DFT results

Task: estimate the r²SCAN shifted to the HSE06 gap + SOC result for PbBiBS4 (space group P21).
Answer: calculated absorption onset energy minus bandgap 0.13 eV, E_onset (direct absorption, α = 10/μm) 2.70 eV, direct absorption coefficient at 589 nm 0.00 per μm and ideal solar conversion efficiency of a 0.5 micron thick PV cell without phonon-assisted absorption 15.3 %

Task: estimate the r²SCAN shifted to the HSE06 gap result for InGaS2 (space group I4/mcm).
Answer: calculated absorption onset energy minus bandgap 1.05 eV, E_onset (direct absorption, α = 10/μm) 1.60 eV, direct absorption coefficient at 589 nm 16 per μm and ideal solar conversion efficiency of a 0.5 micron thick PV cell without phonon-assisted absorption 5.2 %

Task: estimate the r²SCAN+rVV10 shifted to the HSE06 gap result for RbGe2Br5 (space group Cmcm).
Answer: calculated absorption onset energy minus bandgap 0.05 eV, E_onset (direct absorption, α = 10/μm) 2.29 eV, direct absorption coefficient at 589 nm 0.00 per μm and ideal solar conversion efficiency of a 0.5 micron thick PV cell without phonon-assisted absorption 17.5 %

Task: estimate the r²SCAN+rVV10 shifted to the HSE06 gap result for C12H20MgN2 (space group P-1).
Answer: calculated absorption onset energy minus bandgap 0.03 eV, E_onset (direct absorption, α = 10/μm) 2.84 eV, direct absorption coefficient at 589 nm 0.00 per μm and ideal solar conversion efficiency of a 0.5 micron thick PV cell without phonon-assisted absorption 7.4 %

Task: estimate the r²SCAN+rVV10 shifted to the HSE06 gap result for InGa3Te4 (space group P63mc).
Answer: calculated absorption onset energy minus bandgap 0.73 eV, E_onset (direct absorption, α = 10/μm) 2.82 eV, direct absorption coefficient at 589 nm 1.9 per μm and ideal solar conversion efficiency of a 0.5 micron thick PV cell without phonon-assisted absorption 15.8 %

Task: estimate the r²SCAN shifted to the HSE06 gap + SOC result for Ca3Bi2 (space group R-3c).
Answer: calculated absorption onset energy minus bandgap 0.15 eV, E_onset (direct absorption, α = 10/μm) 1.73 eV, direct absorption coefficient at 589 nm 33 per μm and ideal solar conversion efficiency of a 0.5 micron thick PV cell without phonon-assisted absorption 26.7 %

Task: estimate the r²SCAN shifted to the HSE06 gap result for BeZnSi2P4 (space group I-4).
Answer: calculated absorption onset energy minus bandgap 0.97 eV, E_onset (direct absorption, α = 10/μm) 3.59 eV, direct absorption coefficient at 589 nm 0.069 per μm and ideal solar conversion efficiency of a 0.5 micron thick PV cell without phonon-assisted absorption 6.7 %

Q: What does r²SCAN+rVV10 shifted to the HSE06 gap give for Te2Br (space group Pnma)?
A: The calculated absorption onset energy minus bandgap is 0.11 eV, the E_onset (direct absorption, α = 10/μm) is 1.92 eV, the direct absorption coefficient at 589 nm is 19 per μm and the ideal solar conversion efficiency of a 0.5 micron thick PV cell without phonon-assisted absorption is 25.9 %.